- bare monoclinic ZrO2(-111), ligand transfer O* + PCl3 → O-PCl2* + Cl*, which hands Cl to a top Zr atom (originally bonded to 6 O), 1.33 nm² cell: rev-vdW-DF2//r2SCAN+rVV10 (remark: not checked against measurements; the ligand ends on another atom) minimum ΔE_rxn over the sites sampled (separated reactants → product) -2.58 eV
- reactant complex of the gas-phase abstraction Sc(Me-amd)Cp2 + OH → Sc(CH3NC(CH2)NCH3)Cp2 + H2O, doublet; Me-amd: N,N'-dimethylacetamidinate: PBE0-D3(BJ)//ωB97X-D3(BJ) (remark: not checked against measurements) relative enthalpy ΔH at 298 K (isolated reactants taken as zero) -30.1 kJ mol⁻¹
- diamond-cubic Ge [Fd-3m], W on Ge's site, at the measured lattice, charge -1, spin 1/2, about D2d symmetry, nucleus: Ge with 4 Ge at 2.45 Å, 6.18 Å from the atom with the most spin, mean of 8 alike: hybrid DFT (HSE06) (remark: the isotropic part lacks core polarization) smallest-magnitude principal value of the ⁷³Ge hyperfine tensor 0.54 MHz, principal HFCC A(⁷³Ge), intermediate in magnitude 0.55 MHz, principal component of A(⁷³Ge) with the largest absolute value 0.73 MHz
- ferroelectric orthorhombic ZrO2 (space group Pca21) with 3.12% of the anion sites occupied by Se, zero stress, Zr32O62Se2 supercell, single domain, axis 1 ∥ long axis, axis 3 ∥ P (fluorite reference): r2SCAN+rVV10 (remark: not checked against measurements) piezoelectric strain coefficient d33 -3.7 pm/V, piezoelectric strain coefficient d31 -0.1 pm/V, piezoelectric strain coefficient d32 -6.3 pm/V, piezoelectric strain coefficient d15 -2.9 pm/V, piezoelectric strain coefficient d24 11.0 pm/V, d33,f with in-plane substrate clamping, along c -6.00 pm/V
- amorphous Ga-Zn oxide (Ga:Zn = 1:2), O atom (bonded to 4 Zn; 3.81 Å from the defect) at interstitial H (charge +1; as a hydroxyl; nearest metals Ga at 2.5 Å, Zn at 2.5 Å, Zn at 2.8 Å, Ga at 3.0 Å and Zn at 3.3 Å): DFT (r2SCAN) (remark: not checked against measurements; a learned potential made the glass; includes a lasting rearrangement of the glass; without the cell's charged background, about 0.2 eV higher per unit of positive charge; with the core hole its sign may differ) initial-state O 1s core-level shift (CLS) from the mean O binding energy in the defect-free film -0.12 eV, change in the atom's initial-state O 1s binding energy on introducing the defect 0.11 eV
- rock salt AlN with Ca on 2.08% of the cation sites and O on 2.08% of the anion sites, stress-free, one quasi-random Al47CaN47O cell: r2SCAN+rVV10 effective coordination number of aluminum 6.0, mean bond length around Al 2.021 Å, effective coordination number of calcium 6.0, mean bond length around Ca 2.185 Å, effective coordination number of nitrogen 5.9, mean bond length around N 2.023 Å
- Si–O bond scission in SiF3-OSi(OH)3, a molecular model of SiO2, via acidic hydrolysis with H3O⁺ in water, etchant at 1 mol/L, no additional explicit waters, associative path: PBE0-D3(BJ)/SMD//B3LYP-D4 (remark: this method missed its lab check; with so few waters the barrier may be far off) ΔG‡(25 °C, largest rise from reactants or any earlier minimum) 111.0 kJ mol⁻¹, log10 k (Eyring, per bond, k in s⁻¹, 25 °C, 1 M etchant) -6.7
- a single Al adatom on Pt(100): DFT (PBEsol) (remark: the same calculation in r2SCAN+rVV10 missed its lab check on barriers) minimum activation energy for surface diffusion by hopping 1.343 eV, exchange diffusion barrier with a surface atom 0.637 eV
- aqueous oxidation of the Si-H bond of Si-H at a corner of a ten-atom cage cut from silicon and capped with H, as on a (111) face (a cluster model of silicon) by H2O2 with HF, 3 extra explicit H2O, preassociated etchant at 1 mol/L, concerted oxidation: ωB97M-V/C-PCM//B3LYP-D4 (remark: this method missed its lab check; the change with temperature is unreliable) log10(k_Eyring/s⁻¹) per bond at 80 °C with 1 mol/L pre-associated etchant -10.8
- a-In–Ga–Zn–O with cation ratio In:Ga:Zn = 2:3:1, O atom (of a hydroxyl; neighbours Ga at 1.95 Å (which has 5 O), In at 2.18 Å (6 O), In at 2.51 Å (5 O); H at 0.982 Å; 0.98 Å from the defect) at interstitial H (charge -1; as a hydroxyl; nearest metals Ga at 2.5 Å, In at 2.6 Å, In at 2.7 Å, In at 3.0 Å and In at 3.2 Å): DFT (r2SCAN) (remark: such values missed their lab check; a learned potential made the glass; it may ionize in a larger cell; metals trap two of the electrons, and in HSE06 such forms are almost never as stable as charge +1; the sign means little, as η is near 1) oxygen-17 quadrupolar coupling C_Q 5.84 MHz, EFG asymmetry parameter η 0.96
- gas-phase formation of NbH4F and SiH3F from NbH3F2 and SiH4 via ligand exchange: ωB97X-D3(BJ) d(Nb–H) of the new bond in the first product 1.70 Å, Mayer bond order of the new Nb-H bond in the first product 0.95, q_Hirshfeld(Nb) in product 1 0.75 e, d(Si–F) of the new bond in the second product 1.61 Å, Mayer bond order of the second product's new silicon–fluorine bond 1.06, Hirshfeld charge on Si in the second product 0.43 e
- HfSiO4 [I41/amd], Fe on Hf's site, charge -2, spin 2, about D2d symmetry: DD-PBE0 on HSE06 geometries spin population summed over all Fe atoms 3.77 electrons, spin population summed over all Hf atoms 0.01 electrons, spin population summed over all O atoms 0.21 electrons, spin population summed over all Si atoms 0.01 electrons
- oxygen-transfer redox reaction Mo(CH2CHCHCH2)2(g) + N2O(g) → MoO(CH2CHCHCH2)2(g) + N2(g): transition-state theory with Eckart tunneling on r2SCAN-D4//ωB97X-D3(BJ) (remark: the same calculation in ωB97M-V missed its lab check on rates; needs a change of spin, so may be far slower; overstated, as the saddle lies below the reactants; a far lower saddle may exist) log10(k∞/cm³ molecule⁻¹ s⁻¹) at 100 °C on the triplet surface -9.4, log10(k∞/cm³ molecule⁻¹ s⁻¹) at 200 °C on the triplet surface -9.5, log10(k∞/cm³ molecule⁻¹ s⁻¹) at 300 °C on the triplet surface -9.9, log10(k∞/cm³ molecule⁻¹ s⁻¹) at 400 °C on the triplet surface -10.3
- amorphous SiO2 on an amorphous InGaZnO4 substrate (structural model 2), Si atom (bonded to 3 O at 1.59 Å and 1 H at 1.64 Å; bonded to the added H; 5.7 Å into the amorphous SiO2 from the interface) at an O vacancy with added H (charge +1; 5.7 Å into the amorphous SiO2 from the interface) in a stack: PBEsol ΔSCF on HSE06 geometries (remark: atoms' shifts narrowly missed their lab check; one small model of the interface; a final state kept from drawing electrons into an empty level; the frozen core made Si's shifts 12% too large in test molecules) Si 2p BE shift (reference: mean peak position inside the amorphous SiO2, defect absent) 1.67 eV, Si 2p ΔBE (initial-state part, ref. mean BE inside a-SiO2 without the defect) 1.99 eV, Si 2p binding energy shift arising from final-state effects, relative to the average line inside the amorphous SiO2 in the absence of the defect -0.32 eV
- Cu3Al [Pmmn], free-standing 0.64 nm thick (010) film, with the a axis shorter than b, 5 atomic layers, both faces Al/Cu-terminated: DFT (r2SCAN) density of states at the Fermi level 0.443 states/(eV atom)
- fluorinated β-Ga2O3 (010) surface with an F coverage of 11.6 nm⁻², ligand transfer F* + SiF3Cl → Cl* + SiF4, which hands Cl to a top Ga atom (originally bonded to 3 F and 2 O), A = 1.37 nm² per surface cell: r2SCAN+rVV10 (remark: not checked against measurements; the ligand ends on another atom; the surface is metastable, as it has a lower form) ΔEr from isolated reactants to desorbed products -0.88 eV
- diamond (carbon), defect pair of a substitutional Sn atom and a substitutional Mg atom, charge +2, spin 1, about C3v symmetry, nucleus: C with 4 C at 1.51 to 1.56 Å, 1.51 Å from the atom with the most spin, mean of 6 alike: r2SCAN on HSE06 geometries (remark: probably depends on the cell's size) Voronoi spin population of the atom 0.011 electrons
- SiH2Cl2* → SiHCl2* + H* step on a CoSi(100) slab with Co/Si termination and 3.2 Me-amd per nm² already adsorbed, 1.56 nm² cell, Me-amd: N,N'-dimethylacetamidinate: RPBE//rev-vdW-DF2 (remark: not checked against measurements; it may split as it lands; the layer rearranges into a lower form than its reference; the layer has a lower arrangement that the search missed) reaction energy at infinite separation of the adsorbed species 0.67 eV
- Al6Re [Cmcm], 0.2 at.% Re-rich: PBEsol + transition-state theory with r2SCAN vibrations (remark: the same calculation in r2SCAN missed its lab check on diffusion in compounds; a lower path may exist) local Arrhenius slope −kB ∂ln D/∂(1/T) at 300 °C for net-transport, non-tracer D of whole formula units along c 2.80 eV, base-10 logarithm of the formula-unit diffusion coefficient for net, non-tracer transport parallel to c, in cm²/s, at 100 °C -38.6, base-10 logarithm of the formula-unit diffusion coefficient for net, non-tracer transport parallel to c, in cm²/s, at 300 °C -25.4, base-10 logarithm of the formula-unit diffusion coefficient for net, non-tracer transport parallel to c, in cm²/s, at 400 °C -21.8
- amorphous TiSi2O6, one Kr atom, at one cell's bottleneck, in a ring of 2 Ti, 4 Si and 6 O atoms, centred 2.2 Å from the nearest atom of the undisturbed glass, closest contact Kr to O 2.73 Å: rev-vdW-DF2 on r2SCAN+rVV10 geometries (remark: not checked against measurements; a learned potential made the glass; bonds of the glass change) percolation barrier for permeation through the glass, measured from the free gas 1.68 eV, overall diffusion barrier along the optimal minimum-energy path (MEP) through the glass, referenced to the lowest-energy site 1.90 eV
- dissociation of adsorbed AlI3 into adsorbed AlI2 and I on the Al/Rh-terminated RhAl(110) surface: harmonic transition-state theory on optB88-vdW//rev-vdW-DF2 (remark: the same calculation in rev-vdW-DF2 missed its lab check on barriers; it probably has a faster way to split; no saddle, as the path falls straight to the products) log₁₀ of the forward rate constant kf (s⁻¹) at 200 °C 12.5, log₁₀ of the forward rate constant kf (s⁻¹) at 300 °C 12.4
- TiN [Fm-3m], ordered alloy with O on 1 of 8 N sites, neutral Ti8N7O cell of symmetry Fm-3m, in tension along [100], other stresses relaxed: DFT (r2SCAN) deformation energy ΔE at 12.5% strain in tension 144.7 meV per atom, deformation energy ΔE at 15% strain in tension 187.0 meV per atom, deformation energy ΔE at 17.5% strain in tension 227.9 meV per atom
- In on P's site near the interface of Al2O3 on In-terminated InP(001), 4.7 Å into the InP from interface 2, the lower cation-terminated (001) face of InP against Al2O3, at a site bonded to 4 In: hybrid DFT (HSE06) (remark: one site in one model; a metastable level; this method missed its lab check) ET,vert(+1→0) − EV(InP) 0.80 eV, Franck-Condon relaxation energy in charge state 0 after the vertical transition from +1 0.30 eV, ET,vert(0→+1) − EV(InP) 0.23 eV, Franck-Condon relaxation energy in charge state +1 after the vertical transition from 0 0.28 eV, configuration coordinate displacement ΔQ for the +1/0 transition 4.0 amu^½ Å
- polar Pca2₁ phase of Hf0.5Zr0.5O2 with 6.25 cat.% Sn, ε = +2% (biaxial), (111) film, Hf15Zr15Sn2O64 SQS supercell, uniform P reversal, oxygen moving across the cation planes via a Pbcm structure: HSE06 on r2SCAN+rVV10 geometries calculated energy band gap (at the transition state) 5.19 eV